{"compound": "Y2Co3RuSi2Ge2", "space_group": "Pmm2", "system": "1 + 1 superlattice", "method": "PBEsol", "mean nearest-neighbour (NN) distance of silicon for a coordination number of 5 [Å]": 2.321}